{"compound": "AlZnScO4", "space_group": "R3m", "system": "+2.4% axial strain along [0001] at fixed cross-section", "method": "DFT-r2SCAN", "computed smallest direct gap [eV]": 3.628}